Q: What does PBEsol give for a (11$\bar{2}$0)-oriented NbScC$_2$ surface (space group R$\bar{3}$m) (4.8 Å film)?
A: The density of states within about 0.2 eV of the Fermi energy is 0.491 states/eV per atom.

Task: estimate the PBEsol result for Ge$_\text{Sn}$ (q = 0) (next to 3 Ge and 1 Sn) in SnGe$_2$ (space group P$\bar{6}$m2) (36-atom cell, Sn-rich) (remark: doubtful: it includes the strain energy of another functional's geometry).
Answer: energy of formation -0.03 eV

Q: What does PBE+D3(BJ) give for ZrHf$_2$S$_5$Se (space group Cm)?
A: The formation energy is -1.63 eV per atom.

Task: estimate the PBEsol result for a (10$\bar{1}$0)-oriented HfN surface (space group P6$_3$/mmc) (10.8 Å film).
Answer: density of states within about 0.2 eV of the Fermi energy 0.377 states/eV per atom

Task: estimate the LDA result for SiGe$_5$N$_8$ (space group Pm).
Answer: calculated electronic band gap 2.67 eV

Task: estimate the r2SCAN result for the (110) surface of AlN (space group F-43m) (10.8 Å film).
Answer: surface energy per unit area 2.55 J/m²

Q: What does LDA give for Cd$_2$SeTe (space group P3m1)?
A: The calculated lowest direct band-gap energy E$_{dir}$ is 0.192 eV.

Q: What does SCAN give for Ge$_2$Si (space group Pmn2$_1$) (remark: doubtful: it includes the strain energy of another functional's geometry)?
A: The formation energy is 0.03 eV per atom.